α-cristobalite SiO2(101) with 4.9 single silanols per nm², gain peak (mostly the antisymmetric N-C stretch of CH3 bonded to N) in the infrared difference spectrum (after less before, reacting groups only, field normal to the surface, 20 cm-1 line width) of the step Zr-O-H* + Hf(NMe2)4 → Zr-O-Hf(NMe2)3* + HNMe2 (earlier: ZrCl4 binds at O-H and loses Cl as HCl, then H2O replaces the grafted group's Cl with OH, releasing HCl (three times)), 1.6 nm² cell by r2SCAN+rVV10 (remark: such values missed their lab check in r2SCAN+rVV10; the product may have lower forms) -> harmonic wavenumber 1177 cm-1